Relaxed structures from a DFT study of tricarbonyl(1,3-cyclohexadiene)ruthenium adsorbed on bare Cu(111)

They can include metastable forms and reference structures, such as a clean host or a free molecule. Learned potentials proposed many of the starting structures, and made any amorphous part.

A slab (C9Cu64H8O3Ru), relaxed in r2SCAN+rVV10 with the first 32 atoms held:
85
Lattice="10.07 0 0 -5.035 8.7209 0 0 0 27" pbc="T T F"
Cu 0 1.454 5
Cu 2.518 1.454 5
Cu 5.035 1.454 5
Cu 7.553 1.454 5
Cu -1.259 3.634 5
Cu 1.259 3.634 5
Cu 3.776 3.634 5
Cu 6.294 3.634 5
Cu -2.518 5.814 5
Cu 0 5.814 5
Cu 2.518 5.814 5
Cu 5.035 5.814 5
Cu -3.776 7.994 5
Cu -1.259 7.994 5
Cu 1.259 7.994 5
Cu 3.776 7.994 5
Cu 1.259 0.727 7.056
Cu 3.776 0.727 7.056
Cu 6.294 0.727 7.056
Cu 8.811 0.727 7.056
Cu 0 2.907 7.056
Cu 2.518 2.907 7.056
Cu 5.035 2.907 7.056
Cu 7.553 2.907 7.056
Cu -1.259 5.087 7.056
Cu 1.259 5.087 7.056
Cu 3.776 5.087 7.056
Cu 6.294 5.087 7.056
Cu -2.518 7.267 7.056
Cu 0 7.267 7.056
Cu 2.518 7.267 7.056
Cu 5.035 7.267 7.056
Cu -0.015 0.047 9.089
Cu 2.493 0.014 9.09
Cu 5.029 0.004 9.136
Cu 7.502 0.02 9.078
Cu 1.215 2.187 9.115
Cu 3.747 2.2 9.089
Cu 6.262 2.205 9.094
Cu 8.797 2.181 9.133
Cu -0.03 4.38 9.086
Cu 2.479 4.373 9.08
Cu 4.99 4.412 9.129
Cu 7.511 4.378 9.088
Cu -1.296 6.557 9.094
Cu 1.227 6.571 9.109
Cu 3.734 6.555 9.086
Cu 6.23 6.553 9.119
Cu 3.77 8.088 11.007
Cu 2.494 1.474 11.114
Cu 4.996 1.479 11.127
Cu 7.489 1.486 11.109
Cu 3.728 3.634 11.115
Cu -1.32 3.676 11.102
Cu 1.202 3.651 11.088
Cu 6.235 3.669 11.124
Cu -2.576 5.837 11.122
Cu -0.067 5.818 11.112
Cu 2.448 5.761 11.111
Cu -3.788 8.021 11.102
Cu -1.29 8.007 11.12
Cu -0.021 1.489 11.317
Cu 4.922 5.899 11.286
Cu 1.263 7.984 11.291
Ru 3.056 7.07 13.236
H -1.026 2.607 13.422
C 4.769 6.086 13.39
C 1.228 7.818 13.392
H -3.846 8.039 13.404
C -0.645 1.608 13.627
H 1.394 2.214 13.568
C 0.703 1.385 13.682
O 5.564 5.5 14.009
O 0.294 8.119 14.021
C 8.468 0.648 14.143
C 1.189 0.07 14.212
H 7.444 0.994 14.193
C 2.374 5.638 14.225
H 2.227 0.143 14.541
O 1.926 4.754 14.81
C 3.852 8.331 14.992
C -4.752 8.284 15.344
H 5.633 7.287 15.651
H 3.167 8.032 15.779
H 0.412 0.212 16.223

A slab (C9Cu64H8O3Ru), relaxed in r2SCAN+rVV10 with the first 32 atoms held:
85
Lattice="10.07 0 0 -5.035 8.7209 0 0 0 27" pbc="T T F"
Cu 0 1.454 5
Cu 2.518 1.454 5
Cu 5.035 1.454 5
Cu 7.553 1.454 5
Cu -1.259 3.634 5
Cu 1.259 3.634 5
Cu 3.776 3.634 5
Cu 6.294 3.634 5
Cu -2.518 5.814 5
Cu 0 5.814 5
Cu 2.518 5.814 5
Cu 5.035 5.814 5
Cu -3.776 7.994 5
Cu -1.259 7.994 5
Cu 1.259 7.994 5
Cu 3.776 7.994 5
Cu 1.259 0.727 7.056
Cu 3.776 0.727 7.056
Cu 6.294 0.727 7.056
Cu 8.811 0.727 7.056
Cu 0 2.907 7.056
Cu 2.518 2.907 7.056
Cu 5.035 2.907 7.056
Cu 7.553 2.907 7.056
Cu -1.259 5.087 7.056
Cu 1.259 5.087 7.056
Cu 3.776 5.087 7.056
Cu 6.294 5.087 7.056
Cu -2.518 7.267 7.056
Cu 0 7.267 7.056
Cu 2.518 7.267 7.056
Cu 5.035 7.267 7.056
Cu 2.478 0.026 9.078
Cu 5.007 0.028 9.094
Cu 7.489 0.014 9.126
Cu 10.03 0.017 9.089
Cu 1.258 2.181 9.14
Cu 3.734 2.19 9.104
Cu 6.263 2.206 9.079
Cu 8.783 2.193 9.083
Cu -0.021 4.376 9.091
Cu 2.485 4.384 9.093
Cu 5 4.375 9.089
Cu 7.526 4.393 9.113
Cu -1.307 6.527 9.084
Cu 1.217 6.591 9.122
Cu 3.742 6.562 9.094
Cu 6.283 6.55 9.134
Cu -1.328 7.937 11.01
Cu -0.039 1.476 11.123
Cu 5.039 1.547 11.109
Cu 7.532 1.503 11.114
Cu -1.282 3.642 11.099
Cu 1.235 3.651 11.127
Cu 3.732 3.679 11.111
Cu 6.255 3.671 11.09
Cu -0.034 5.811 11.108
Cu 2.467 5.846 11.127
Cu 4.971 5.837 11.122
Cu -3.846 8.031 11.099
Cu 3.717 8.023 11.117
Cu 2.551 1.418 11.286
Cu -2.583 5.825 11.303
Cu 1.158 8.05 11.302
Ru 4.349 0.29 13.238
C 2.633 1.266 13.38
H -1.596 4.755 13.434
H -3.85 8.01 13.397
C 1.148 8.266 13.401
H 6.048 5.118 13.565
C -1.991 5.746 13.646
C -3.341 5.953 13.695
O 1.831 1.848 13.996
O 2.078 7.971 14.037
C 5.027 1.72 14.23
H -0.021 6.385 14.223
C -1.049 6.719 14.165
C -3.846 7.265 14.212
H 5.185 7.183 14.535
O 5.471 2.606 14.816
C -1.484 7.756 15.004
C -2.953 7.792 15.345
H 1.754 0.068 15.639
H -0.808 8.073 15.791
H -3.081 7.151 16.229

The free adsorbate (C9H8O3Ru), relaxed in r2SCAN+rVV10:
21
C9H8O3Ru
Ru -1.309 -1.015 -0.53
C 0.887 0.234 1.46
C 1.968 0.324 0.379
C 1.667 1.366 -0.653
C 0.406 1.723 -0.934
C -0.735 1.19 -0.195
C -0.515 0.404 0.951
H 1.037 1.054 2.18
H 0.99 -0.691 2.031
H 2.937 0.511 0.847
H 2.076 -0.65 -0.117
H 2.491 1.786 -1.219
H 0.206 2.443 -1.72
H -1.684 1.704 -0.315
H -1.284 0.381 1.718
C 0.252 -1.344 -1.614
O 1.026 -1.53 -2.435
C -3.131 -0.666 -0.031
O -4.249 -0.458 0.102
C -1.495 -2.84 -0.141
O -1.539 -3.926 0.237

A slab (C9Cu64H8O3Ru), relaxed in rev-vdW-DF2 with the first 32 atoms held:
85
Lattice="10.204 0 0 -5.102 8.8369 0 0 0 27.3591" pbc="T T F"
Cu 0 1.473 5.066
Cu 2.551 1.473 5.066
Cu 5.102 1.473 5.066
Cu 7.653 1.473 5.066
Cu -1.276 3.682 5.066
Cu 1.276 3.682 5.066
Cu 3.826 3.682 5.066
Cu 6.378 3.682 5.066
Cu -2.551 5.891 5.066
Cu 0 5.891 5.066
Cu 2.551 5.891 5.066
Cu 5.102 5.891 5.066
Cu -3.826 8.1 5.066
Cu -1.276 8.1 5.066
Cu 1.276 8.1 5.066
Cu 3.826 8.1 5.066
Cu 1.276 0.737 7.15
Cu 3.826 0.737 7.15
Cu 6.378 0.737 7.15
Cu 8.928 0.737 7.15
Cu 0 2.946 7.15
Cu 2.551 2.946 7.15
Cu 5.102 2.946 7.15
Cu 7.653 2.946 7.15
Cu -1.276 5.155 7.15
Cu 1.276 5.155 7.15
Cu 3.826 5.155 7.15
Cu 6.378 5.155 7.15
Cu -2.551 7.364 7.15
Cu 0 7.364 7.15
Cu 2.552 7.364 7.15
Cu 5.102 7.364 7.15
Cu -0.014 0.034 9.196
Cu 2.531 0.011 9.21
Cu 7.61 0.015 9.207
Cu 1.247 2.217 9.217
Cu 3.805 2.224 9.209
Cu 6.347 2.232 9.212
Cu 8.908 2.217 9.23
Cu -0.025 4.437 9.208
Cu 2.517 4.429 9.199
Cu 7.617 4.437 9.211
Cu -1.308 6.643 9.213
Cu 3.788 6.643 9.218
Cu 6.318 6.637 9.242
Cu 1.249 6.656 9.232
Cu 5.105 -0.001 9.259
Cu 5.062 4.468 9.252
Cu 1.223 3.681 11.249
Cu 3.84 8.206 11.186
Cu -0.015 1.51 11.333
Cu 2.533 1.486 11.268
Cu 5.078 1.489 11.277
Cu 7.608 1.513 11.257
Cu -1.324 3.712 11.264
Cu 3.785 3.67 11.262
Cu 6.331 3.713 11.272
Cu 2.483 5.822 11.258
Cu -2.6 5.913 11.272
Cu -0.058 5.892 11.259
Cu -3.832 8.129 11.258
Cu -1.295 8.109 11.271
Cu 4.996 5.977 11.442
Cu 1.313 8.084 11.46
Ru 3.138 7.081 13.413
C 4.812 6.021 13.561
C 1.347 7.92 13.59
H -0.742 2.384 13.732
H -3.798 7.88 13.834
H 1.649 1.836 14.011
C -0.434 1.385 14.058
C 0.882 1.086 14.219
O 5.565 5.358 14.17
O 0.427 8.27 14.228
C 2.386 5.654 14.376
C 8.722 0.475 14.489
H 7.711 0.884 14.493
C -3.835 8.566 14.711
O 1.906 4.784 14.97
H -2.816 8.563 15.127
C 3.917 8.201 15.3
C 5.355 8.028 15.736
H 5.588 6.984 15.987
H 3.162 7.894 16.028
H -4.743 8.602 16.678

A slab (C9Cu64H8O3Ru), relaxed in vdW-DF2 with the first 32 atoms held:
85
Lattice="10.6168 0 0 -5.3084 9.1944 0 0 0 28.4661" pbc="T T F"
Cu 0 1.533 5.271
Cu 2.655 1.533 5.271
Cu 5.308 1.533 5.271
Cu 7.963 1.533 5.271
Cu -1.327 3.831 5.271
Cu 1.327 3.831 5.271
Cu 3.981 3.831 5.271
Cu 6.636 3.831 5.271
Cu -2.655 6.13 5.271
Cu 0 6.13 5.271
Cu 2.655 6.13 5.271
Cu 5.308 6.13 5.271
Cu -3.981 8.428 5.271
Cu -1.327 8.428 5.271
Cu 1.327 8.428 5.271
Cu 3.981 8.428 5.271
Cu 1.327 0.766 7.439
Cu 3.981 0.766 7.439
Cu 6.636 0.766 7.439
Cu 9.289 0.766 7.439
Cu 0 3.065 7.439
Cu 2.655 3.065 7.439
Cu 5.308 3.065 7.439
Cu 7.963 3.065 7.439
Cu -1.327 5.363 7.439
Cu 1.327 5.363 7.439
Cu 3.981 5.363 7.439
Cu 6.636 5.363 7.439
Cu -2.655 7.662 7.439
Cu 0 7.662 7.439
Cu 2.655 7.662 7.439
Cu 5.308 7.662 7.439
Cu 2.639 0.005 9.576
Cu 7.942 0.005 9.596
Cu 10.596 0.018 9.582
Cu 1.313 2.302 9.574
Cu 3.968 2.305 9.57
Cu 6.616 2.312 9.581
Cu 9.273 2.306 9.589
Cu -0.018 4.608 9.578
Cu 2.629 4.615 9.586
Cu 5.278 4.635 9.612
Cu 7.938 4.61 9.582
Cu -1.35 6.907 9.578
Cu 1.314 6.913 9.608
Cu 3.946 6.912 9.603
Cu 6.59 6.904 9.605
Cu 0.014 9.185 9.624
Cu 2.648 1.535 11.729
Cu 5.299 1.538 11.732
Cu -0.004 1.567 11.747
Cu 7.945 1.571 11.722
Cu -1.362 3.848 11.739
Cu 1.287 3.812 11.711
Cu 3.963 3.795 11.714
Cu 6.608 3.849 11.734
Cu -2.688 6.143 11.735
Cu -0.057 6.118 11.711
Cu -1.337 8.429 11.728
Cu -3.971 8.454 11.725
Cu 4.014 8.512 11.746
Cu 2.595 6.047 11.758
Cu 5.242 6.185 11.816
Cu 1.372 8.419 11.865
Ru 3.146 7.233 14.043
C 4.891 6.321 14.33
C 1.495 8.322 14.312
H -3.952 8.61 14.667
H -0.599 2.823 14.785
H 1.761 2.14 14.852
O 5.796 5.821 14.863
O 0.644 8.893 14.865
C 2.319 5.822 15.027
C -0.32 1.83 15.118
C 0.98 1.454 15.158
H 8.212 1.223 15.388
C 9.24 0.919 15.54
C 1.354 0.049 15.571
O 1.795 4.93 15.554
H 2.373 0.012 15.964
C 4.222 8.967 16.223
C -4.956 8.668 16.601
H 5.828 7.599 16.738
H 3.433 8.409 16.713
H -4.776 9.135 17.583
